Simulation summary

Within rev-vdW-DF2, the surface step HCl* + O* → OH* + Cl* over Si-terminated NbSi2(10-12) (remark: the surface itself rearranges) is found to have a TS Cl···H distance (bond cleavage) of 1.54 angstrom, a forming H-O bond distance at the TS of 1.26 angstrom, a rigid-slab imaginary frequency at the first-order saddle point, given as a positive number of 584 1/cm, a q_Bader(ads) at the TS of -1.45 e and an E_ZPE(TS) − E_ZPE(IS) of -0.04 eV.
the reaction HCl* → Cl* + H* on Si-terminated C54-TiSi2(111) precovered with 10.3 Cl per nm² (surface cell area 1.36 nm²) was studied in rev-vdW-DF2 (remark: the layer has a lower arrangement that the search missed; the surface itself rearranges; counts from the reactant's rearranged layer; may include a further rebuilding of the surface; the saddle is mainly another motion than the bond's breaking), where its TS Cl···H distance (bond cleavage) equals 1.34 angstrom, its rigid-slab imaginary frequency at the first-order saddle point, given as a positive number equals 485 1/cm, its q_Bader(ads) at the TS equals -0.05 e and its E_ZPE(TS) − E_ZPE(IS) equals -0.03 eV.
Within rev-vdW-DF2, the reaction HCl* → Cl* + H* on Al-terminated θ-CuAl2(001) precovered with 5.5 Cl per nm² (1.46 nm² cell) is found to have a TS Cl···H distance (bond cleavage) of 1.41 angstrom, a rigid-slab imaginary frequency at the first-order saddle point, given as a positive number of 139 1/cm, a q_Bader(ads) at the TS of -0.27 e and an E_ZPE(TS) − E_ZPE(IS) of -0.06 eV.